Task: estimate the r²SCAN result for Ca3(BH4)3As (P-43m).
Answer: heat of formation -0.55 eV atom⁻¹

Q: What does HSE give for AgAlI4 (Cmcm)?
A: The calculated E_g (direct) is 2.98 eV.

Task: estimate the r2SCAN+U result for UCu4O5 (No. 87) (remark: the magnetic order is undecided).
Answer: net spin moment 0.00 μB/atom

Task: estimate the r²SCAN result for PbSrO2 (No. 166).
Answer: atomic volume 17.5 Å³ per atom